First-principles data

DFT (LDA) predicts that GaN (wurtzite), Zn content 12.5% and Zr content 12.5% of cation sites (unstressed, one Ga₃₆Zn₆Zr₆N₄₈ SQS, uniform polarity inversion across the flat-layer hexagonal state) (remark: not checked against measurements) has a ferroelectric switching energy barrier of 303.2 meV per formula unit, a reaction energy of polarization switching, E_final − E_initial, without dopant rearrangement of -4.6 meV per formula unit and a spontaneous polarization Ps (half the switched charge along c) of 125.4 μC/cm2. DFT (LDA) gives Pca21-phase HfO₂ with silicon on 6.25% of its cation sites and charge-uncompensated vacancies on 3.12% of its O sites (zero stress, single Hf₃₀Si₂O₆₂ SQS, homogeneous polarization switching via Pbcm, O ions crossing the cation planes) (remark: not checked against measurements) a ferroelectric switching energy barrier of 183.8 meV per formula unit, a reaction energy of polarization switching, E_final − E_initial, without dopant rearrangement of 36.7 meV per formula unit and a spontaneous polarization Ps (half the switched charge along c) of 76.7 μC/cm2.